DFT-r2SCAN gives sphalerite-structure GaN:Cr (4.17 at.% of cations) (zero pressure, one Ga₄₆Cr₂N₄₈ SQS) (remark: not checked against measurements) a ΔE relative to wurtzite of 14.8 meV per formula unit.
DFT (LDA) gives rocksalt-structured ZnO with substitutional Ga (8.33% of cation sites) and charge-compensating cation vacancies (4.17% of cation sites) (zero pressure, one Zn₄₂Ga₄O₄₈ SQS) (remark: the same calculation in r2SCAN+rVV10 missed its lab check) a ΔE relative to wurtzite of 154.8 meV per formula unit.
r2SCAN+rVV10 gives cubic rocksalt (B1) Al₀.₆₇Sc₀.₃₃N with calcium and titanium substituting 2.08% and 2.08% of the cations, respectively (zero pressure, one Al₃₀Sc₁₆TiCaN₄₈ SQS) (remark: this method missed its lab check) a ΔE relative to wurtzite of 102.8 meV per formula unit.
DFT-r2SCAN predicts that Zn-Si co-doped h-BN-like Al₀.₆₇Sc₀.₃₃N (2.08% Zn, 2.08% Si of cation sites), constrained to be planar (zero pressure, one Al₃₀Sc₁₆SiZnN₄₈ SQS) (remark: not checked against measurements) has a ΔE relative to wurtzite of 91.1 meV per formula unit.